Simulation summary

Within r²SCAN, TiPd9Sb2 (space group P4/mmm) is found to have an ε2^inter(3 eV) of 17 and an ε2^inter(5 eV) of 7.2. HfTiZn (space group I4mm) was studied in r²SCAN, where its ε2^inter(0.5 eV) equals 23, its ε2^inter(0.75 eV) equals 19, its ε2^inter(1 eV) equals 26, its ε2^inter(1.25 eV) equals 22, its ε2^inter(1.5 eV) equals 28 and its ε2^inter(2 eV) equals 29. Within r²SCAN, CoNiRh (space group Imm2) is found to have an ε2^inter(3 eV) of 15 and an ε2^inter(5 eV) of 5.1. Rb3Ag2PdBr9 (space group P-3m1) was studied in r²SCAN+rVV10, where its ε2^inter(3 eV) equals 0.93 and its ε2^inter(5 eV) equals 1.4. Cs2SrNpO6 (space group Fm-3m) was studied in r²SCAN, where its ε2^inter(3 eV) equals 4.8 and its ε2^inter(5 eV) equals 2.2. CeMg2Si2-type BaPd2As2 was studied in r²SCAN, where its ε2^inter(0.5 eV) equals 26, its ε2^inter(0.75 eV) equals 19, its ε2^inter(1 eV) equals 14, its ε2^inter(1.25 eV) equals 9.9, its ε2^inter(1.5 eV) equals 9.9 and its ε2^inter(2 eV) equals 9.6. La5Bi4Sb (space group I4/m) was studied in r²SCAN+rVV10, where its ε2^inter(3 eV) equals 11 and its ε2^inter(5 eV) equals 10. Within r²SCAN, Th7Pb (space group Fm-3m) is found to have an ε2^inter(0.5 eV) of 229, an ε2^inter(0.75 eV) of 116, an ε2^inter(1 eV) of 65, an ε2^inter(1.25 eV) of 55, an ε2^inter(1.5 eV) of 39 and an ε2^inter(2 eV) of 29. Within r²SCAN+rVV10, Y3InO (space group Ama2) is found to have an ε2^inter(0.5 eV) of 53, an ε2^inter(0.75 eV) of 38, an ε2^inter(1 eV) of 24, an ε2^inter(1.25 eV) of 26, an ε2^inter(1.5 eV) of 21 and an ε2^inter(2 eV) of 14. Within r²SCAN, BaRhIrGe2 (space group I-4m2) is found to have an ε2^inter(3 eV) of 11 and an ε2^inter(5 eV) of 5.7. Within r²SCAN+rVV10, Ba6RhAu (space group C2/m) is found to have an ε2^inter(0.5 eV) of 41, an ε2^inter(0.75 eV) of 28, an ε2^inter(1 eV) of 24, an ε2^inter(1.25 eV) of 18, an ε2^inter(1.5 eV) of 15 and an ε2^inter(2 eV) of 9.8. Within r²SCAN, HfAu8Zn2 (space group C2/m) is found to have an ε2^inter(3 eV) of 13 and an ε2^inter(5 eV) of 6.0. LuNi2B2C (space group I4/mmm) was studied in r²SCAN, where its ε2^inter(0.5 eV) equals 12, its ε2^inter(0.75 eV) equals 13, its ε2^inter(1 eV) equals 22, its ε2^inter(1.25 eV) equals 21, its ε2^inter(1.5 eV) equals 21 and its ε2^inter(2 eV) equals 18. La4BiNS2 (space group Cmcm) was studied in r²SCAN+rVV10, where its ε2^inter(3 eV) equals 7.7 and its ε2^inter(5 eV) equals 6.1. Pu5Si3 (space group I4/mcm) was studied in r²SCAN, where its ε2^inter(0.5 eV) equals 29, its ε2^inter(0.75 eV) equals 30, its ε2^inter(1 eV) equals 28, its ε2^inter(1.25 eV) equals 28, its ε2^inter(1.5 eV) equals 25 and its ε2^inter(2 eV) equals 20. Within r²SCAN, SrMg2Zn2Ga2 (space group R-3m) is found to have an ε2^inter(3 eV) of 17 and an ε2^inter(5 eV) of 4.7.